Simulation summary

PBEsol predicts that a (11-20) slab of Ga1 N1 Ti2 (roughly 9 angstroms thick, using the ordered phase's crystallographic axes, outermost titanium atoms replaced by hafnium) has a density of states within about 0.2 eV of the Fermi level of 0.581 states/eV per atom, a spin polarisation near the Fermi level of 4.73 % and a largest spin moment on one atom of 0.037 μB. r2SCAN predicts that a (001)-oriented Cr1 Ru3 surface in Pmmn (9.2 Å thick layer) has a density of states within about 0.2 eV of the Fermi level of 0.937 states/eV per atom. r2SCAN predicts that a (10-10)-oriented Ga3 Rh1 Sn2 Y3 surface in P-62m (12.4 Å thick layer) has a density of states within about 0.2 eV of the Fermi level of 0.439 states/eV per atom. LDA gives a (001)-oriented Ag1 In1 Sn3 surface in C2/m (17.4 Å thick layer) a density of states within about 0.2 eV of the Fermi level of 0.475 states/eV per atom.